[rev-vdW-DF2] reaction RhH* + H* → Rh* + H2* on Rh(111): Rh-H distance in the transition state (breaking bond) = 2.91 Å, H-H distance in the transition state (forming bond) = 1.09 Å, magnitude of the transition state's imaginary frequency (rigid slab) = 551 cm-1, net Bader charge on the adsorbate in the transition state = 0.00 e, zero-point correction to the forward barrier = -0.05 eV